Sc2MgO (R-3m, rhombohedral)
functional: r2SCAN
C_abs/V of a small sphere in water (400–700 nm): 23 μm²/μm³
C_abs/V of a small sphere in water (700–1350 nm): 6.5 μm²/μm³

BaMg3Zn2 (P6/mmm)
functional: r2SCAN
C_abs/V of a small sphere in water (400–700 nm): 20 μm²/μm³
C_abs/V of a small sphere in water (700–1350 nm): 3.2 μm²/μm³

BaAg4Au8 (I4/mmm, tetragonal)
functional: r2SCAN
C_abs/V of a small sphere in water (400–700 nm): 29 μm²/μm³
C_abs/V of a small sphere in water (700–1350 nm): 3.8 μm²/μm³

Sc3MnGa2 (Cmmm, orthorhombic)
functional: r2SCAN
C_abs/V of a small sphere in water (400–700 nm): 15 μm²/μm³
C_abs/V of a small sphere in water (700–1350 nm): 6.7 μm²/μm³

Pt3In7 (Im-3m, cubic)
functional: r2SCAN
C_abs/V of a small sphere in water (400–700 nm): 13 μm²/μm³
C_abs/V of a small sphere in water (700–1350 nm): 4.6 μm²/μm³

TiNiPdCu (I-4m2)
functional: r2SCAN
C_abs/V of a small sphere in water (400–700 nm): 9.8 μm²/μm³
C_abs/V of a small sphere in water (700–1350 nm): 3.0 μm²/μm³

BaGa (R-3m, rhombohedral)
functional: r²SCAN+rVV10
C_abs/V of a small sphere in water (400–700 nm): 25 μm²/μm³
C_abs/V of a small sphere in water (700–1350 nm): 7.8 μm²/μm³

NiAgSb4 (P21/c, monoclinic)
functional: r2SCAN
C_abs/V of a small sphere in water (400–700 nm): 11 μm²/μm³
C_abs/V of a small sphere in water (700–1350 nm): 3.3 μm²/μm³